Calculated properties

## fluorinated α-Al2O3(0001), with 15.3 F per nm², ligand transfer F* + SiHCl(CH3)2 → Cl* + SiHF(CH3)2, which hands Cl to a top Al atom (originally bonded to 3 O and 3 F), 1.37 nm² cell
RPBE//r²SCAN+rVV10 results
remark: not checked against measurements
energy of adsorption before the reaction step (negative if bound): 0.15 eV
ΔE_rxn (separated reactants → separated products, lowest-energy surface configuration found): 0.96 eV

## decomposition of surface-bound CH3CHNHCH3 to surface-bound CH3CNHCH3 and hydrogen adatom on Rh(111)
RPBE//rev-vdW-DF2 results
remark: not checked against measurements
ΔEr (each adsorbed species calculated separately): -0.04 eV

## RP-type layered perovskite Sr5Ti4O13, (001) film at +1% biaxial strain, space group Cmc21, the ideal Ruddlesden-Popper cell's axes a ≤ b, single domain at 0 K and fixed strain
DFT (LDA) results
remark: the same calculation in r2SCAN+rVV10 missed its lab check; functionals disagree on how polar it is; the cell is polar, so this may be a frozen ferroelectric's response; its symmetry isn't settled
smallest principal static dielectric constant εs,min: 40.2
middle principal value of the diagonalised static permittivity tensor: 345
max. principal static k-value: 392

## amorphous In-Zn oxide (In:Zn = 1:1), Zn atom (with a share of the trapped electrons; neighbours O at 2.00, 2.03 and 2.24 Å; nearest metal Zn at 2.64 Å; 1.71 Å from the defect) at an O vacancy (charge 0; the missing O was bonded to 1 In and 3 Zn; nearest metals Zn at 1.5 Å, Zn at 1.7 Å, Zn at 1.7 Å, Zn at 2.7 Å and In at 3.0 Å)
r²SCAN ΔSCF results
remark: not checked against measurements; a learned potential made the glass; it may ionize in a larger cell; includes a lasting rearrangement of the glass
Zn 2p binding energy relative to the average for zinc in the defect-free film: -0.09 eV